r2SCAN run on Mg2MoRu in P4mm finished: dip position in the reflection spectrum = 650 nm, R at the reflectance dip = 50 %
r2SCAN run on Zr2AlSi3 in Amm2 finished: dip position in the reflection spectrum = 630 nm, R at the reflectance dip = 48 %
r2SCAN run on LaNiCuIn5 in Imm2 finished: dip position in the reflection spectrum = 490 nm, R at the reflectance dip = 58 %
r2SCAN run on NbCo5 in F-43m finished: dip position in the reflection spectrum = 490 nm, R at the reflectance dip = 53 %
r2SCAN run on Ag5AuZn6 in Cmmm finished: dip position in the reflection spectrum = 480 nm, R at the reflectance dip = 56 %
r2SCAN run on Y3W2N6 in I4/mmm finished: dip position in the reflection spectrum = 640 nm, R at the reflectance dip = 17 %
r2SCAN run on RbNaN4 in I41/amd finished: dip position in the reflection spectrum = 430 nm, R at the reflectance dip = 0.0 %
r2SCAN run on Mo2Zn2Al7 in C2/m finished: dip position in the reflection spectrum = 700 nm, R at the reflectance dip = 43 %
r2SCAN run on Y4ScIn2 in R-3m finished: dip position in the reflection spectrum = 440 nm, R at the reflectance dip = 40 %
r2SCAN run on Ti2Pd3Au2 in C2/m finished: dip position in the reflection spectrum = 480 nm, R at the reflectance dip = 51 %
r2SCAN run on SrCaZn2In2 in P-3m1 finished: dip position in the reflection spectrum = 440 nm, R at the reflectance dip = 44 %
r2SCAN run on Ba2Pd3Sn4Bi in P-4m2 finished: dip position in the reflection spectrum = 460 nm, R at the reflectance dip = 45 %